Simulation summary

| compound | space group | method | remark | formation energy [eV atom⁻¹] |
|---|---|---|---|---|
| Sn5Pb3Se8 | Cm | PET-OMat-S (machine-learned potential) | doubtful: it includes the strain energy of another functional's geometry | -0.47 |